Calculated properties

According to r2SCAN+U, rhombohedral SrCoGe2O6 (R3, No. 146) has a V/N of 13 Å³/atom.
At the r2SCAN+U level, Ba3LaFeO5 (R3m) shows a V/N of 20 Å³/atom.